Calculated properties

crystal & symmetry & functional & result \\
\hline
orthorhombic CuGe3As4 & Pmn2_1 & r2SCAN meta-GGA & copper 3d occupation number per atom 9.7; band center ε_3d − E_F of occupied Cu states -3.30 eV; germanium 4s occupation number per atom 1.4; band center ε_4s − E_F of occupied Ge states -9.83 eV; germanium 4p occupation number per atom 2.4; arsenic 4s occupation number per atom 1.6 \\
triclinic C11H8AgN3O3S & P-1 & r2SCAN+rVV10 & silver 4d occupation number per atom 9.8; occupied Ag 4d band center relative to the valence band maximum -1.63 eV; carbon 2p occupation number per atom 2.7; occupied C 2p band center relative to the valence band maximum -5.24 eV; oxygen 2p occupation number per atom 4.7; occupied O 2p band center relative to the valence band maximum -3.45 eV \\
trigonal CsInNpBr6 & P312 & r2SCAN+U & neptunium 5f occupation number per atom 3.8; occupied Np 5f band center relative to the valence band maximum -1.81 eV; bromine 4p occupation number per atom 5.3; occupied Br 4p band center relative to the valence band maximum -2.15 eV \\
monoclinic C13H17BrN2O & P2_1 & r2SCAN+rVV10 & nitrogen 2p occupation number per atom 3.7; occupied N 2p band center relative to the valence band maximum -5.99 eV; bromine 4p occupation number per atom 5.7; occupied Br 4p band center relative to the valence band maximum -0.46 eV \\